Calculated properties

## gaseous PH2I, name: iodophosphine
G0W0@ωB97X-D3(BJ)//ωB97X-D3(BJ) results
remark: not checked against measurements
BE of occupied level 7 (levels counted from the highest, degeneracies grouped): 22.4 eV

## gaseous AlEt2, name: diethylaluminium
G0W0@ωB97X-D3(BJ)//ωB97X-D3(BJ) results
remark: not checked against measurements
BE of occupied level 7 (levels counted from the highest, degeneracies grouped): 12.7 eV
BE of occupied level 8 (levels counted from the highest, degeneracies grouped): 13.1 eV
BE of occupied level 9 (levels counted from the highest, degeneracies grouped): 14.5 eV
BE of occupied level 10 (levels counted from the highest, degeneracies grouped): 14.7 eV
BE of occupied level 11 (levels counted from the highest, degeneracies grouped): 15.0 eV
BE of occupied level 12 (levels counted from the highest, degeneracies grouped): 19.9 eV